{"compound": "AlPt2ScCa", "space_group": "I-4m2", "method": "PET-OMAD-S (machine-learned potential)", "C44 [GPa]": 23.99, "Poisson's ratio (Hill)": 0.384, "polycrystalline P-wave velocity [km/s]": 3.994, "transverse sound velocity v_t of the polycrystalline aggregate [km/s]": 1.734, "θ_D from elastic constants [K]": 214.9}
{"compound": "HfGe2SiO8", "space_group": "I-4m2", "method": "PET-OMat-S (machine-learned potential)", "C44 [GPa]": 27.61, "Poisson's ratio (Hill)": 0.357, "polycrystalline P-wave velocity [km/s]": 6.411, "transverse sound velocity v_t of the polycrystalline aggregate [km/s]": 3.022, "θ_D from elastic constants [K]": 456.6}